Calculated properties

Q: What does DFT (PBE) give for hexagonal BaCuAs (P63/mmc)?
A: The ΔE_f is -0.8 eV per atom.